With r2SCAN+rVV10 on rescaled PBEsol geometries, we obtain for the solute W on the (111) surface of Cu in Fm-3m (unreconstructed, with the A step (close-packed, with a square microfacet), on the vicinal (557) surface with terraces 12.4 Å wide, one W per 7.6 Å of step) (remark: not checked against measurements) an energy gain on moving from the preferred terrace site to the preferred step site (positive if more stable at the step) of 0.28 eV, a change in step energy per unit length on moving W from the terrace to the step of -37 meV/Å, a log₁₀ of the step/terrace Boltzmann population ratio per site at 25 °C (lowest-energy site of each, dilute limit) of 4.8, a log₁₀ of the step/terrace Boltzmann population ratio per site at 200 °C (lowest-energy site of each, dilute limit) of 3.0 and a log₁₀ of the step/terrace Boltzmann population ratio per site at 400 °C (lowest-energy site of each, dilute limit) of 2.1.